First-principles data

tetragonal AgIrRu₆ [No. 123] by r²SCAN → electronic density of states near the Fermi level (within about 0.4 eV) 1.132 states/eV per atom
orthorhombic NbTa₄TiC₆ [No. 25], Sc-on-Ti substitution (Sc(Ti)), 1 out of 4 by r²SCAN → electronic density of states near the Fermi level (within about 0.4 eV) 0.301 states/eV per atom
orthorhombic Hf₃SiN [No. 63], (110) face, 9.6-Å-thick slab by r²SCAN → surface formation energy 2.41 J m-2
tetragonal Co₅Rh₄ [No. 139], (100) face, 7.7-Å-thick slab by WC → electron work function 4.32 eV
tetragonal FeLaBaO₄ [No. 107], (100) face, 3.8-Å-thick slab by HSE06 (remark: doubtful: it includes the strain energy of another functional's geometry) → surface formation energy 0.64 J m-2
trigonal In₄P₃As [No. 156], (112̄0) face, 6.3-Å-thick slab by r²SCAN → IP 5.63 eV
monoclinic BiSeI (bismuth selenoiodide) [No. 11] by HSE06+D3 → average layer spacing d_avg 6.923 Å
cubic Ag₃Pt [No. 221], Fe-on-Pt substitution (Fe(Pt)), 1 out of 8 by r²SCAN → lattice constant a 4.049 Å, average of the 12 shortest interatomic distances from the doping site 2.854 Å, relative variation of the volume per atom -0.172 %
GaAl5 [P-6m2], In substituting for Ga, 1 in 4 by r²SCAN → lattice constant a 2.852 Å, c lattice constant 14.15 Å, average of the 12 shortest interatomic distances from the doping site 2.919 Å, relative variation of the volume per atom 2.456 %
monoclinic GaAgRbF₆ [No. 5], (100) face, 8.6-Å-thick slab by HSE06 (remark: doubtful: it includes the strain energy of another functional's geometry) → surface formation energy 0.20 J m-2
TiRhPtZn [I-4m2], Mn substituting for Rh, 12.5% Mn by r²SCAN → lattice constant a 4.021 Å, c lattice constant 7.086 Å, average of the 12 shortest interatomic distances from the doping site 2.746 Å, relative variation of the volume per atom 0.326 %
cubic SnNiRhHf [No. 216], (110) face, 9.0-Å-thick slab by r²SCAN+rVV10 → electronic density of states near the Fermi level (within about 0.2 eV) 0.651 states/eV per atom
monoclinic ZrHf₅Pb₂O₁₄ [No. 6] by SevenNet-l3i5+D3(BJ) (machine-learned potential) → V/N 14.6 Å^3/atom
tetragonal Cu₂ZrSi₂ [No. 139] by HSE06 (remark: doubtful: it includes the strain energy of another functional's geometry) → E_form -0.50 eV/atom
rhombohedral Lu₂Te₃ (lutetium(III) telluride) [No. 148], (112̄0) face, 14.6-Å-thick slab by HISS → computed minimum direct energy gap 2.045 eV
K3NbO2S2 [Fmm2] by HSE06 → V/N 27.8 Å^3/atom